DFT results

Within ωB97X-D3(BJ), the gas-phase abstraction Ti(N(CH3)2)2Cl2 + NH2 → Ti(CH3NCH2)(N(CH3)2)Cl2 + NH3 is found to have a partial atomic charge (Hirshfeld) on Ti in product 1 of 0.38 e, a newly formed N–H bond distance in product 2 of 1.01 Å, a second-product Mayer bond order for the newly created N–H bond of 1.00 and a Hirshfeld charge on N in the second product of -0.33 e.